## TMS-silylated amorphous SiO2 with 2.1 O-SiMe3 and 2.1 OH per nm², surface C atom (bonded to 3 H, and to C of the adsorbate; 0.1 Å below the adsorbate-free surface's top heavy atom) beside reacted acetylacetone (enol) (turned into C6H11O2 (with CH3 from the slab, on Si)), at a coverage of 0.69/nm²
HSE06 ΔSCF on r²SCAN+rVV10 geometries results
remark: its lab check passed, but had no case like this; one small patch, and a learned potential made the glass; the surface is metastable, as it has a lower form; other products may be lower
core-level C 1s binding energy (from the vacuum level of the adsorbate-free surface, calibrated to one measured line): 289.47 eV

## (2×2)-O_hcp/Ru(0001) at θ_O = 0.25, C atom (bonded to 2 H and 2 C; one of 2 alike) of intact adsorbed BuPO3H2, at a coverage of 0.57/nm²
PBEsol ΔSCF on r²SCAN+rVV10 geometries results
remark: its lab check passed, but had no case like this
core-level C 1s binding energy (from the Fermi level, calibrated to one measured line): 284.34 eV

## α-Al2O3(0001) chlorinated to 5.1 terminal Cl and 5.1 bridging OH per nm², C atom (in C9H24HfN3; bonded to 3 H and N; one of 3 alike) of the adsorbed product of the step O-H* + Hf(NEtMe)4 → O-Hf(NEtMe)3* + HNEtMe, at a coverage of 0.73/nm²
PBEsol ΔSCF on r²SCAN+rVV10 geometries results
remark: its lab check passed, but had no case like this; the product may have lower forms
core-level C 1s binding energy (from the vacuum level of the adsorbate-free surface, calibrated to one measured line): 291.99 eV

## bare m-HfO2(-111) surface, C atom (in C3H9OSi; bonded to 3 H and Si; C-Si 1.88 Å) of reacted SiMe3(OH) (split into C3H9OSi (on Hf) and H (on O)), at a coverage of 0.76/nm²
HSE06 ΔSCF on r²SCAN+rVV10 geometries results
remark: its lab check passed, but had no case like this; other products may be lower
core-level C 1s binding energy (from the vacuum level of the adsorbate-free surface, calibrated to one measured line): 289.05 eV

## bare Ir(111), C atom (bonded to H and 2 C, and to Ir of the surface; C-C 1.48 to 1.51 Å, C-surface Ir 2.10 Å; one of 3 alike) of intact adsorbed RuCp2, coverage 0.98 per nm²
r²SCAN ΔSCF on r²SCAN+rVV10 geometries results
remark: its lab check passed, but had no case like this; partly dissociated, with a bond stretched by over 18%; at best metastable, as a reacted form is lower
core-level C 1s binding energy (from the Fermi level, calibrated to one measured line): 283.64 eV

## hydroxylated anatase TiO2(001) surface (4.7 terminal OH/nm²), C atom (bonded to H and 2 N; C-N 1.33 Å) of intact adsorbed 1,2,4-triazole, at a coverage of 0.78/nm²
PBEsol ΔSCF on r²SCAN+rVV10 geometries results
remark: the real surface's full reconstruction is left out
core-level C 1s binding energy (from the vacuum level of the adsorbate-free surface, calibrated to one measured line): 292.29 eV

## hydroxylated monoclinic ZrO2(001) surface (7.5 bridging OH/nm²), C atom (in CH3AlCl; bonded to 3 H and Al) of the adsorbed product of the step O-H* + AlMe2Cl → O-AlMeCl* + CH4, at a coverage of 0.93/nm²
HSE06 ΔSCF on r²SCAN+rVV10 geometries results
remark: its lab check passed, but had no case like this; the product may have lower forms
core-level C 1s binding energy (from the vacuum level of the adsorbate-free surface, calibrated to one measured line): 288.02 eV

## adsorbate-free Cu(111), C atom (bonded to 3 H and Si) of intact adsorbed SiMe(NMe2)3, at a coverage of 1.14/nm²
r²SCAN ΔSCF on r²SCAN+rVV10 geometries results
remark: its lab check passed, but had no case like this; the hole is probably overscreened in this small cell
core-level C 1s binding energy (from the Fermi level, calibrated to one measured line): 284.71 eV

## adsorbate-free Ta(110), C atom (in C5MoO5; bonded to O and Mo, and to 3 Ta of the surface; one of 3 alike) of the adsorbed product of the step Mo(CO)6 → Mo(CO)5* + CO*, at a coverage of 0.81/nm²
RPBE ΔSCF on r²SCAN+rVV10 geometries results
remark: its lab check passed, but had no case like this; the product may have lower forms
core-level C 1s binding energy (from the Fermi level, calibrated to one measured line): 284.41 eV

## adsorbate-free cubic-phase TaN(100) with structural distortion, C atom (bonded to 2 H and C, and to Ta of the surface; one of 2 alike) of intact adsorbed C2H4, at a coverage of 0.65/nm²
PBEsol ΔSCF on r²SCAN+rVV10 geometries results
remark: its lab check passed, but had no case like this; the thin slab distorts; the surface is metastable, as it has a lower form; the slab is probably too thin, so it may be 0.4 eV off
core-level C 1s binding energy (from the Fermi level, calibrated to one measured line): 283.23 eV

## adsorbate-free Mo(110), C atom (bonded to H and 2 C, and to Mo of the surface; C-C 1.44 to 1.47 Å, C-surface Mo 2.17 Å; one of 3 alike) of intact adsorbed NiCp2, at a coverage of 0.89/nm²
PBEsol ΔSCF on r²SCAN+rVV10 geometries results
remark: its lab check passed, but had no case like this; partly dissociated, with a bond stretched by over 18%; at best metastable, as a reacted form is lower
core-level C 1s binding energy (from the Fermi level, calibrated to one measured line): 284.04 eV

## NH2/NH3-terminated AlN(0001) (3:1, one adsorbate on each top Al atom), C atom (in CO2; bonded to 2 O, and to N of the surface) of reacted CO2 (turned into CH2NO2 (with NH2 from the slab, on Al)), at a coverage of 1.00/nm²
r²SCAN ΔSCF on r²SCAN+rVV10 geometries results
remark: its lab check passed, but had no case like this; the slab has an unscreened polarization field; the slab's own field lowers the top's lines by roughly 0.55 eV against the substrate's; other products may be lower; less sure, as electrons probably drifted into a level that the hole pulls down
core-level C 1s binding energy (from the vacuum level of the adsorbate-free surface, calibrated to one measured line): 293.46 eV

## amorphous Si2N2O terminated with 1.7 NH2, 3.4 OH and 3.4 NH per nm², C atom (bonded to 3 H and Ga; one of 3 alike) of intact adsorbed GaMe3, at a coverage of 0.85/nm²
HSE06 ΔSCF on r²SCAN+rVV10 geometries results
remark: its lab check passed, but had no case like this; one small patch, and a learned potential made the glass; the surface is metastable, as it has a lower form
core-level C 1s binding energy (from the vacuum level of the adsorbate-free surface, calibrated to one measured line): 288.19 eV

## bare W(110), C atom (in C5H5Co; bonded to H, 2 C and Co; one of 5 alike) of the adsorbed product of the step CoCp2 → Co(C5H5)* + C5H5*, coverage 0.88 per nm²
PBEsol ΔSCF on r²SCAN+rVV10 geometries results
remark: its lab check passed, but had no case like this; the product may have lower forms
core-level C 1s binding energy (from the Fermi level, calibrated to one measured line): 284.55 eV

## clean (0001) surface of β-Si3N4, C atom (bonded to 3 H and C) of intact adsorbed Pt(MeCp)Me3, at a coverage of 0.67/nm²
r²SCAN ΔSCF on r²SCAN+rVV10 geometries results
remark: its lab check passed, but had no case like this; the surface is metastable, as it has a lower form; partly dissociated, with a bond stretched by over 18%; at best metastable, as a reacted form is lower
core-level C 1s binding energy (from the vacuum level of the adsorbate-free surface, calibrated to one measured line): 291.16 eV

## ZnO(0001) (wurtzite, hydroxylated, 5.6 bridging OH/nm²), C atom (bonded to 3 F and C; one of 2 alike) of intact adsorbed hexafluoroacetylacetone (enol), at a coverage of 0.92/nm²
r²SCAN ΔSCF on r²SCAN+rVV10 geometries results
remark: its lab check passed, but had no case like this; the slab has an unscreened polarization field; the slab's own field lowers the top's lines by roughly 0.2 eV against the substrate's; a bond of the surface opens
core-level C 1s binding energy (from the vacuum level of the adsorbate-free surface, calibrated to one measured line): 295.17 eV